{"compound": "stack of α-In2Se3 (fourfold side up), α-In2Se3 (fourfold side down) and α-In2Se3 (fourfold side down) (bottom to top) in AcBbA CaAbC BcCaB stacking", "system": "bottom-up stacking notation, uppercase anions", "method": "r²SCAN+rVV10", "remark": "not checked against measurements; rough, as the gap is nearly or fully closed", "spacing between the facing atomic planes of layers 1 and 2 (from the bottom) [Å]": 3.128, "spacing between the facing atomic planes of layers 2 and 3 (from the bottom) [Å]": 3.141}
{"compound": "a 6-layer stack of WS2 in AbA CaC AbA BcB AbA BcB stacking", "system": "sites lettered from the bottom, anions in capitals", "method": "rev-vdW-DF2", "remark": "not checked against measurements", "spacing between the facing atomic planes of layers 1 and 2 (from the bottom) [Å]": 3.052, "spacing between the facing atomic planes of layers 2 and 3 (from the bottom) [Å]": 3.051, "spacing between the facing atomic planes of layers 3 and 4 (from the bottom) [Å]": 3.050, "spacing between the facing atomic planes of layers 4 and 5 (from the bottom) [Å]": 3.051, "spacing between the facing atomic planes of layers 5 and 6 (from the bottom) [Å]": 3.052}
{"compound": "4-layer GaSe with AbbA BccB CaaC BccB stacking", "system": "bottom-up stacking notation, uppercase anions", "method": "optB86b-vdW", "remark": "not checked against measurements; sensitive to the choice of valence shells", "spacing between the facing atomic planes of layers 1 and 2 (from the bottom) [Å]": 3.212, "spacing between the facing atomic planes of layers 2 and 3 (from the bottom) [Å]": 3.208, "spacing between the facing atomic planes of layers 3 and 4 (from the bottom) [Å]": 3.212}
{"compound": "3-layer stack of α-In2Se3-type In2S3 (fourfold side up) in AcBbA BaCcB CbAaC stacking", "system": "bottom-up stacking notation, uppercase anions", "method": "optB86b-vdW", "remark": "not checked against measurements; rough, as the gap is nearly or fully closed", "spacing between the facing atomic planes of layers 1 and 2 (from the bottom) [Å]": 2.955, "spacing between the facing atomic planes of layers 2 and 3 (from the bottom) [Å]": 2.955}